PdMg (P4/mmm): theory against experiment

Lattice constant a: calculated: DFT-PBEsol 3.024 Å | lab: 3.03 Å (CuAu I type (L1_0), primitive tetragonal cell)
Lattice constant c: calculated: DFT-PBEsol 3.386 Å | lab: 3.42 Å (CuAu I type (L1_0))